DFT results

| formula | case | method | remark | equilibrium trap charge state with the Fermi level at Ev of Si₀.₂₅Ge₀.₇₅ [e] | stable charge state at the CBM of Si₀.₂₅Ge₀.₇₅ [e] |
|---|---|---|---|---|---|
| a Ge vacancy near the interface of SiO2 on relaxed Si0.25Ge0.75(001) | 6.1 Å into the Si0.25Ge0.75 from interface 2, at a site bonded to 3 Ge + 1 Si | r2SCAN meta-GGA | one site in one model; shallow levels aren't counted; a nearby site is lower; a lower state of another sort isn't counted | 0.00 | -2 |